With DFT (r2SCAN), we obtain for WSTe (space group F-43m) a calculated band gap of 0.00 eV.
Calculations on w-BN (space group P6₃mc) (ε_biax = +0.8% in the (11-20) plane) with DFT (PBE) yield a calculated band gap of 5.25 eV. Experimentally, unstrained BN (hexagonal, P63/mmc) has a band gap of 5.96 eV (indirect).
Calculations on Ti4CN3 (space group Pm-3m) with DFT (PBEsol) yield an electron-phonon coupling constant λ of 0.528 and an electrons' mean free path at 300 K of 5.402 nm.
Calculations on YScInN3 (space group P3m1) with DFT (PBEsol) yield a mean electron mass of 0.47 electron masses.